Nb4N3 (I4/mmm), vacancy-mediated Ge diffusion, substitutional on the Nb site, paired with V_Nb by r2SCAN meta-GGA → Q_Bader(Ge), lowest-energy state -0.41 e, m_Ge, lowest-energy state 0 μB, relaxation volume Ω_rel of the lowest-energy state 2.9 Å³, minimum Ge-Nb distance in the ground state 2.42 angstrom, minimum Ge-N distance in the ground state 3.12 angstrom
Hf at the [-111] Σ13 (431) symmetric tilt grain boundary in bcc Mo, solute at the most compressed Mo site of the GB, 1 atom per 1.01 nm² by r2SCAN meta-GGA (remark: this method missed its lab check) → energy of the segregated solute minus that of the solute on a substitutional site in bulk Mo 0.63 eV
alpha-quartz GeO2 (P3121), Al on Ge's site, charge 0, spin 1/2, about C1 symmetry, nucleus: Ge with 4 O at 1.72 to 1.75 Å, 3.97 Å from the atom with the most spin by r2SCAN on HSE06 geometries (remark: HSE06, which gave the structure, may spread the hole too far) → germanium-73 quadrupole coupling constant (QCC) 15.1 MHz, local spin population from Voronoi analysis -0.002 electrons
the gas-phase abstraction Nb(CH3)3Cl2 + OH → Nb(CH2)(CH3)2Cl2 + H2O by ωB97X-D3(BJ) → r(C–H) of the reacting bond in the first reactant 1.10 angstrom, MBO of the reacting C–H bond in reactant 1 0.92, Nb partial charge in the first reactant (Hirshfeld scheme) 0.79 e, net atomic charge on the first reactant's reaction-site C from Hirshfeld population analysis -0.28 e
MgO (Fm-3m), Pd on Mg's site, net spin 0 μB at charge +2 and 1 μB at charge +1 by DD-r2SCAN → total mass-weighted distortion ΔQ (+2/+1) 1.50 amu^½ Å, largest atomic displacement between the +2 and +1 charge states 0.21 angstrom
GaN, Si-Ca pair (Si(Ga)–Ca(Ga)), charge 0, C1 symmetry, local vibrational mode: the 3rd highest of 9, mainly a stretch of N-Si by PBEsol at r2SCAN's lattice (remark: may lie within the host's longitudinal optical band) → ω_harm 745 cm-1
polar orthorhombic (Pca21) HfO2 with Y on 12.5% of the cation sites, Ge on 6.25% of the cation sites and compensating vacancies on 3.12% of the O sites, stress-free, one quasi-random Hf26Y4Ge2O62 cell, single domain, axis 1 the long one and 3 along the polarization as counted from fluorite by r2SCAN meta-GGA (remark: not checked against measurements) → e31 -1.14 C/m², e32 -0.97 C/m², e15 0.04 C/m², e24 0.69 C/m²
free-standing (001) slab of polar orthorhombic (Pca21) ZrO2 with 6 cation layers, polar axis along c, 1×2 supercell (53 Å²) with 2 OH⁻ adsorbed on the positive surface and 2 H⁺ on the negative surface, 2 Nd substituting for Zr and 1 oxygen vacancy, dopants in the outermost cation layer of the negative polar surface by r2SCAN+rVV10 (remark: not checked against measurements) → solution energy of Nd taking up hexagonal Nd2O3 and giving off monoclinic ZrO2 -0.536 eV per Nd
otherwise H-terminated Si(111), band of the Si-H stretch of SiH bonded to three Si (one mode per cell) at the reacting site after the step Si2H6(g) → Si2H5* + H* (at two neighbouring top atoms (bare Si and bare Si)), cell covering 1.2 square nanometres by r2SCAN+rVV10 (remark: not checked against measurements; the product may have lower forms) → per-cell infrared absorption intensity for light polarized normal to the surface 9.7 km/mol
α-cristobalite SiO2(101) with 4.9 single silanols per nm², O atom (in C4H12NO3Si; bonded to H and O; donating an H bond to O) of the adsorbed product of the step O-SiH2(NEt2)* + O3 → O-SiH(NEt2)(OOOH)* (earlier: SiH2(NEt2)2 binds at O-H and loses NEt2 as HNEt2), coverage 0.61 per nm² by r2SCAN on r2SCAN+rVV10 geometries (remark: the product may have lower forms) → ground-state partial charge on O from Bader analysis -0.58 e
PdSi (Pnma), free-standing 0.86 nm thick (010) film, 5-layer slab by r2SCAN meta-GGA → electronic density of states at the Fermi energy, N(E_F) 0.429 states/(eV atom)
polar orthorhombic HfO2 with Ti substituting for 12.5% of the cations, 0% biaxially strained (111) film, disorder represented by a single Hf28Ti4O64 SQS, concerted polarization flip, polar and spacer layers exchanging roles by DFT-LDA (remark: not checked against measurements) → energy barrier for polarization reversal 89.8 meV per formula unit, energy of the switched state relative to the initial state, with the dopant sites unchanged 0.3 meV per formula unit, P_s along c (ΔP/2) 58.6 μC/cm2
amorphous In-Zn-O with In:Zn = 1:5, O atom (neighbours Zn at 1.93 Å (which has 3 O), Zn at 1.94 Å (4 O), Zn at 2.01 Å (4 O), Zn at 2.13 Å (4 O); 1.95 Å from the defect) at an O vacancy (charge +2; the missing O was bonded to 4 Zn; nearest metals Zn at 2.1 Å, Zn at 2.4 Å, Zn at 2.5 Å, Zn at 3.1 Å and Zn at 3.2 Å) by r2SCAN with half a core hole (remark: such values missed their lab check; a learned potential made the glass; includes a lasting rearrangement of the glass) → defect-induced shift of the same atom's O K-edge onset 0.17 eV, centre-of-gravity shift of the O K-edge absorption spectrum with respect to the same atom in the defect-free cell -0.40 eV
Br-terminated Ge(100)-(2×1), one Br per dimer atom, etch step (*Ge)GeBr3 + F(g) → *Ge• + GeBr3F(g) (F• breaking the last Ge-Ge back bond; once the site has reacted with 2 Br2), simulation cell with a 1.28 nm² cross-section parallel to the surface by rev-vdW-DF2//r2SCAN+rVV10 (remark: r2SCAN+rVV10 missed its lab check on barriers; includes the strain of a crowded layer; semilocal DFT tends to lower or remove radicals' barriers) → activation energy from the adsorbed state 0.00 eV, energy of the transition state relative to the isolated reactants -1.29 eV
RhCl(CO)2 adsorbed on Si-terminated MnP-type RhSi(011) (axes b < a < c) precovered with 12.6 Si per nm², 1.58 nm² of surface per periodic cell by optB88-vdW//rev-vdW-DF2 (remark: the same calculation in rev-vdW-DF2 missed its lab check on clean surfaces; the surface itself rearranges; an adsorbed state may be short-lived; it may split as it lands; the search may have missed a lower arrangement of the layer) → adsorption energy, with more negative values meaning stronger binding -3.05 eV, ΔΔE_ads vs. clean surface (positive = weaker binding) 0.40 eV
the aqueous cleavage of the Si-C bond of SiF3-CH2Si(OH)3 (a cluster model of SiC or SiCO) by F⁻, 3 further explicit waters, etchant at 1 mol/L, associative path by ωB97M-V/SMD//B3LYP-D4 (remark: this method missed its lab check) → relative free energy of the product complex (PC) at 25 °C, with the sum of the isolated reactants set to zero -110.1 kJ/mol
amorphous oxide with a metal composition of In:Ga:Zn = 3:2:1, O atom (neighbours Ga at 1.83 Å (which has 4 O), Zn at 2.07 Å (5 O), In at 2.20 Å (6 O), Ga at 2.32 Å (5 O); 2.97 Å from the defect) at interstitial H (charge -1; as H on metal; nearest metals Ga at 1.6 Å, Ga at 2.9 Å, In at 3.0 Å, Zn at 3.5 Å and Ga at 3.5 Å) by HSE06 on r2SCAN geometries (remark: such values missed their lab check; a learned potential made the glass; usually not the lowest form at this charge) → NQCC C_Q for ¹⁷O -2.70 MHz, electric field gradient asymmetry parameter 0.09
amorphous oxide with a metal composition of In:Ga:Zn = 1:1:2, Ga atom (bonded to 4 O; 2.55 Å from the defect) at interstitial H (charge -1; as H on metal; nearest metals Zn at 1.6 Å, In at 1.9 Å, Ga at 2.5 Å, Ga at 3.0 Å and Ga at 3.4 Å) by r2SCAN meta-GGA (remark: not checked against measurements; a learned potential made the glass; usually not the lowest form at this charge; includes a lasting rearrangement of the glass; without the cell's charged background, about 0.2 eV higher per unit of positive charge; with the core hole its sign may differ) → Ga 1s binding energy shift in the initial-state approximation, relative to the Ga mean in the pristine film 0.11 eV, defect-induced initial-state shift in the Ga 1s binding energy of the same atom 0.14 eV
bare monoclinic ZrO2(001), ordered monolayer of the carboxylic acid C19H38O2 (R-COOH → RCOO* + H*, R = octadecyl, H* on a surface anion), 2.48 molecules per nm², 2 per cell by BEEF-vdW on rev-vdW-DF2 geometries (remark: not checked against measurements; the surface may rebuild to a lower form; includes a rearrangement of the surface) → SAM formation energy per molecule vs the unfunctionalized surface and gas-phase precursor (negative if exothermic) -2.80 eV
hexagonal La2O3(0001) hydroxylated to 10.0 OH groups/nm², surface O atom (bonded to 2 H and 2 La; donating 2 H bonds to O; 0.3 Å above the adsorbate-free surface's top heavy atom) beside reacted HCl (split into Cl (on La) and H (on O)), at a coverage of 0.83/nm² by r2SCAN ΔSCF on r2SCAN+rVV10 geometries (remark: its lab check passed, but had no case like this; one of several forms of this termination; the surface is metastable, as it has a lower form; the substrate's O line converged slowly; other products may be lower) → O 1s BE shift from the substrate line (initial-state part only) 2.10 eV
rutile TiO2 (P4_2/mnm), Cu replacing Ti (Cu(Ti)), M_tot = 3 μ_B at q = 0, M_tot = 2 μ_B at q = -1 by HSE06 hybrid DFT (remark: the same atoms are lower as another defect; depends on the cell's size; from an extrapolated curve; such barriers missed their lab check, and real ones can be far lower) → classical activation energy for electron capture at charge 0, from the CC diagram 1.33 eV, Marcus electron-capture barrier, q = 0 0.73 eV
cleavage by aqueous HF of the Zr–N bond in a Zr(OH)3-NHZr(OH)3 cluster modeling the oxidized surface of zirconium nitride, with 3 extra explicit water molecules and 1 M etchant, route where the new group first attaches to the metal by ωB97M-V/SMD//B3LYP-D4 (remark: this method missed its lab check; the metal has fewer neighbors than in many solids, so may react far more easily than its film; the metal may hold too few waters; ωB97M-V's barriers on metals are below measured ones; forms with a further bridge, which can be much lower, were left out) → gas-phase electronic energy component of the Gibbs free energy of activation at 25 °C 74.8 kJ/mol, continuum solvation contribution to ΔG‡ at 25 °C -21.2 kJ/mol, zero-point vibrational energy (ZPVE) contribution to the Gibbs energy of activation at 25 °C -0.2 kJ/mol, thermal enthalpy term ΔH‡_therm of the Gibbs energy of activation at 25 °C -3.0 kJ/mol, contribution of the entropy of activation to ΔG‡ at 25 °C (−TΔS‡) 5.6 kJ/mol
SiH2Cl2* → SiHCl2* + H* on O-precovered, Si-terminated tetragonal WSi2(112) (14.5 O/nm²), 1.24 nm² of surface per periodic cell by harmonic transition-state theory on optB88-vdW//rev-vdW-DF2 (remark: the same calculation in rev-vdW-DF2 missed its lab check on clean surfaces' barriers; the surface itself rearranges; it may split as it lands; the layer has a lower arrangement that the search missed; the barrier may be too high, as the path starts above the reactants' lowest state; the layer rearranges into a higher form than its reference, and a lower one may exist; may include a further rebuilding of the surface) → log10 of the forward rate coefficient in s⁻¹ at 200 °C -15.7, log10 of the forward rate coefficient in s⁻¹ at 300 °C -10.8, log10 of the forward rate coefficient in s⁻¹ at 400 °C -7.4
amorphous In-Ga-O with In:Ga = 3:1, O atom (bonded to 2 In and 1 Ga; 3.65 Å from the defect) at an O vacancy (charge +2; the missing O was bonded to 3 In; nearest metals In at 2.5 Å, In at 2.6 Å, In at 2.9 Å, Ga at 3.1 Å and In at 3.2 Å) by r2SCAN meta-GGA (remark: such values missed their lab check; a learned potential made the glass; includes a lasting rearrangement of the glass) → NQCC C_Q for ¹⁷O -2.88 MHz, electric field gradient asymmetry parameter 0.76
amorphous oxide with a metal composition of In:Ga:Zn = 3:1:1, In atom (bonded to 5 O and 1 H; to 5 O without the defect; 2.11 Å from the defect) at interstitial H (charge -1; as H on metal; nearest metals Zn at 1.9 Å, In at 1.9 Å, In at 2.1 Å, In at 3.1 Å and In at 3.2 Å) by HSE06 on r2SCAN geometries (remark: such values missed their lab check, which had only other elements; a learned potential made the glass; usually not the lowest form at this charge; includes a lasting rearrangement of the glass) → quadrupole coupling constant C_Q of ¹¹⁵In -90 MHz
interstitial H near SiO2 on polar Al0.25Ga0.75N faces, 0.0 Å into the amorphous SiO2 from interface 2, the N face, (000-1), of Al0.25Ga0.75N against SiO2, bonded to 1 O at charge +1, bonded to 1 N at charge -1 by r2SCAN meta-GGA (remark: one site in one model; shallow levels aren't counted; the H stays a proton, with its electrons on the stack's own atoms; its depth differs with its charge) → stable charge state q at E_F = E_V (Al0.25Ga0.75N) 1 e, q(E_F = E_CBM), Al0.25Ga0.75N -1 e
the gas-phase silylation Sc(Me-amd)Cp2 + SiH4 → Sc(SiH3)Cp2 + HMe-amd, HMe-amd: N,N'-dimethylacetamidine, Me-amd: N,N'-dimethylacetamidinate by PW6B95-D3(BJ)//ωB97X-D3(BJ) (remark: not checked against measurements) → ΔH of reaction at 298 K 176.0 kJ/mol
W substituting for Al at the coincidence interface of Al3Sc(111) with N-terminated TiN(111), substituting on the most compressed Al site, one solute atom per 0.87 nm², matched at 1:4 surface cells, rotated by 0°, TiN strained by -3.4% and -3.4% by r2SCAN meta-GGA (remark: not checked against measurements; an idealized interface, with no sites tried inside the TiN; the solute has traded sites with a host atom; the solute relaxes over 1 Å off that site) → impurity segregation energy with respect to a substitutional lattice site in bulk Al3Sc (negative if bound) -0.54 eV
unfunctionalized TiN(100), ordered monolayer of the carboxylic acid C12H22O2 (R-COOH → RCOO* + ½ H2, R = undec-10-enyl), 3.2 molecules/nm², 2 per cell by optB88-vdW on rev-vdW-DF2 geometries (remark: this kind of calculation missed its lab check; such changes were mostly too negative; noisy by about 0.05 eV) → work function shift ΔΦ on coating 0.32 eV
magnesium and silicon co-doped Al0.75Sc0.25N, rocksalt phase, at 2.08% and 2.08% of the cation sites, respectively, fully relaxed Al34Sc12SiMgN48 supercell, one special quasi-random structure by r2SCAN+rVV10 (remark: the same calculation in HSE06 missed its lab check) → computed energy gap (counting any defect levels) 2.2 eV
bare non-crystalline Al2O3, surface O atom (bonded to 2 Al; 2.8 Å below the adsorbate-free surface's top heavy atom) beside reacted acetylacetone (enol) (split into C5H7O2 (on Al) and H (on O)), at a coverage of 0.90/nm² by r2SCAN on r2SCAN+rVV10 geometries (remark: one small patch, and a learned potential made the glass; other products may be lower) → ground-state partial charge on O from Bader analysis -1.64 e, final-state partial charge on O from Bader analysis, including the charge of the core hole -0.92 e
HfF4(100) slab, ligand transfer F* + AlCl3 → Cl* + AlFCl2, which hands Cl to a top Hf atom (originally bonded to 6 F), simulation cell with a 1.52 nm² cross-section parallel to the surface by rev-vdW-DF2//r2SCAN+rVV10 (remark: r2SCAN+rVV10 missed its lab check on barriers; a more strongly bound state lies off this path) → E_a,overall (largest rise from any state to a later one, incl. desorption) 1.54 eV